Simulation summary

the gas-phase dissociative ionization e⁻ + TaCl4(OPh) → TaCl3(OPh) + Cl⁺ + 2 e⁻ by B2GP-PLYP-D3(BJ)//ωB97X-D3(BJ) (remark: not checked against measurements) -> thermochemical threshold at 0 K 16.92 eV
gas-phase dissociative electron attachment e⁻ + ZrF4(PMe3) → ZrF3(PMe3) + F⁻ by r2SCAN-D4//ωB97X-D3(BJ) (remark: not checked against measurements) -> thermochemical threshold at 0 K 3.35 eV
gas-phase dissociative ionization e⁻ + GaMe3(SMe2) → GaMe2(SMe2)⁺ + CH3 + 2 e⁻ by ωB97M-V//ωB97X-D3(BJ) (remark: not checked against measurements) -> thermochemical threshold at 0 K 8.19 eV
the gas-phase ion-pair formation e⁻ + Ti(C5Me5)(OMe) → Ti(OMe)⁺ + C5Me5⁻ + e⁻ by ωB97M-V//ωB97X-D3(BJ) (remark: not checked against measurements) -> thermochemical threshold at 0 K 9.10 eV
the gas-phase dissociative ionization e⁻ + WO2(OH)2 → WO(OH)2 + O⁺ + 2 e⁻ by B2GP-PLYP-D3(BJ)//ωB97X-D3(BJ) (remark: not checked against measurements) -> thermochemical threshold at 0 K 20.81 eV
ion-pair production in the gas phase (e + As(SH)3 → As(SH)2⁺ + SH⁻ + e) by B2GP-PLYP-D3(BJ)//ωB97X-D3(BJ) (remark: not checked against measurements) -> thermochemical threshold at 0 K 7.61 eV
the gas-phase ion-pair formation e⁻ + Ge(O)Me → GeMe⁺ + O⁻ + e⁻ by PBE0-D3(BJ)//ωB97X-D3(BJ) (remark: not checked against measurements) -> thermochemical threshold at 0 K 10.21 eV
gas-phase dissociative electron attachment e⁻ + GeMe3(SiCl3) → GeMe2(SiCl3) + CH3⁻ by ωB97M-V//ωB97X-D3(BJ) (remark: not checked against measurements) -> thermochemical threshold at 0 K 3.29 eV